Simulation summary

Mn<sub>3</sub>Co in #63 by r2SCAN -> net magnetic moment 1.12 μB/atom
zincblende MgSe (2 1 1) surface by r2SCAN -> surface energy 0.71 J/m2